Computed values

[DD-RSH-CAM] ordered Ga0.5Al0.5Sb (R3m), Mg incorporated on the Ga sublattice (Mg_Ga): trap level E_t − E_v (0/−) = 0.03 eV, trap depth E_c − E_t (0/−) = 1.13 eV
[PBE0] monoclinic zirconium(IV) oxide, Ga-F pair (Ga_Zr–F_O) (remark: the host may rearrange around F_O–Ga_Zr(+2)): trap level E_t − E_v (2+/+) = 0.64 eV
[HSE06] Ba6Te3SeS2 (C2/m), F incorporated on the Se sublattice (F_Se): trap level E_t − E_v (+/0) = 2.31 eV, trap depth E_c − E_t (+/0) = 0.04 eV
[r2SCAN with HSE06 band edges] rutile ZnF2 (P42/mnm), F vacancy: trap level E_t − E_v (+/−) = 4.86 eV, trap depth E_c − E_t (+/−) = 1.30 eV
[HSE06] strontium indium oxide Sr2In2O5 (C2/m), Sr interstitial (Sr_i) (remark: further charges may be stable): trap level E_t − E_v (2+/+) = 2.94 eV, trap depth E_c − E_t (2+/+) = 0.09 eV, trap level E_t − E_v (+/0) = 3.01 eV, trap depth E_c − E_t (+/0) = 0.02 eV
[r2SCAN+rVV10 with HSE06 band edges] Li2In2SiSe6 (Cc), vacancy on the In sublattice (V_In), 4a position with (x, y, z) = (0.34, 0.07, 0.01) (remark: further charges may be stable): trap level E_t − E_v (2+/+) = 0.38 eV, trap depth E_c − E_t (2+/+) = 2.08 eV, trap level E_t − E_v (+/−) = 1.04 eV, trap depth E_c − E_t (+/−) = 1.41 eV, trap level E_t − E_v (−/3−) = 1.74 eV, trap depth E_c − E_t (−/3−) = 0.72 eV
[r2SCAN with HSE06 band edges] potassium copper zirconium selenide KCuZrSe3 (Cmcm), Cu on the Zr site (Cu_Zr) (remark: further charges may be stable): trap level E_t − E_v (2−/3−) = 0.45 eV, trap depth E_c − E_t (2−/3−) = 0.56 eV
[DD-RSH-CAM] IrTe6Br3 (R-3c), H at an interstitial site (H_i): trap level E_t − E_v (+/−) = 1.41 eV, trap depth E_c − E_t (+/−) = 0.32 eV
[DD-RSH-CAM] BaLaAgSe2S (Cmcm), vacancy on the Ba sublattice (V_Ba): trap level E_t − E_v (0/2−) = 0.58 eV, trap depth E_c − E_t (0/2−) = 2.03 eV
[r2SCAN with HSE06 band edges] Cu2MgSiS4 (Pmn21), Al on Mg's site: trap level E_t − E_v (−/3−) = 3.02 eV, trap depth E_c − E_t (−/3−) = 0.05 eV
[r2SCAN+rVV10 with HSE06 band edges] cesium thulium zinc telluride CsTmZnTe3 (Cmcm), vacancy on the Zn sublattice (V_Zn) (remark: further charges may be stable; 4f levels left out): trap level E_t − E_v (−/2−) = 0.67 eV, trap depth E_c − E_t (−/2−) = 1.42 eV
[PBE0] zircon (ZrSiO4), vacancy on the Si sublattice (V_Si) (remark: v_Si(0) can rearrange into a lower defect; the host may rearrange around v_Si(0); the host may rearrange around v_Si(-1); v_Si can rearrange into a lower defect): trap level E_t − E_v (0/−) = 2.66 eV
[r2SCAN with HSE06 band edges] stannite-type AZTS, Li incorporated on the Zn sublattice (Li_Zn): trap level E_t − E_v (0/−) = 0.10 eV, trap depth E_c − E_t (0/−) = 1.24 eV
[r2SCAN with HSE06 band edges] indium orthovanadate-V, N incorporated on the O sublattice (N_O), on the 4g position, fractional coordinates 0.25, 0.12, 0.61: trap level E_t − E_v (3+/2+) = 0.61 eV, trap depth E_c − E_t (3+/2+) = 2.42 eV, trap level E_t − E_v (2+/+) = 1.64 eV, trap depth E_c − E_t (2+/+) = 1.39 eV, trap level E_t − E_v (+/−) = 1.70 eV, trap depth E_c − E_t (+/−) = 1.34 eV
[r2SCAN+rVV10 with HSE06 band edges] ordered Hg0.25Zn0.75Se (Pmn2_1), Al incorporated on the Zn sublattice (Al_Zn), 2a position with (x, y, z) = (0, 0.83, 0.49): trap level E_t − E_v (+/0) = 1.68 eV, trap depth E_c − E_t (+/0) = 0.01 eV
[DD-RSH-CAM] ferroelectric lithium metaniobate, vacancy on the O sublattice (V_O) (remark: further charges may be stable): trap level E_t − E_v (2+/+) = 4.77 eV, trap depth E_c − E_t (2+/+) = 1.43 eV, trap level E_t − E_v (+/0) = 5.30 eV, trap depth E_c − E_t (+/0) = 0.90 eV